Calculated properties

LuIrH3 (Cmcm, #63); r²SCAN; width of hyperbolic range 2.22 eV; mean interband ε2 from 800 to 2500 nm 1.6
Y10CoZn3 (P63/mmc, #194); r²SCAN; net moment 0.00 μB/atom
C2H8ClN5O (P-1); r2SCAN+rVV10; electron density of states mass 12 m_e; effective density of conduction states at 300 K 1.1e+21 per cm³; distance to the next conduction band 0.00 eV; hole mass 5.5 m_e; hole density of states mass 10 m_e; effective density of valence states at 300 K 8e+20 per cm³
C8H16I4O4U (P21/c); r2SCAN+rVV10; electrons per atom (filled shells, C 2p) 2.7; band centre from the valence band top (filled shells, C 2p) -6.08 eV; electrons per atom (filled shells, O 2p) 4.1; band centre from the valence band top (filled shells, O 2p) -4.77 eV; electrons per atom (filled shells, I 5p) 5.3; band centre from the valence band top (filled shells, I 5p) -1.60 eV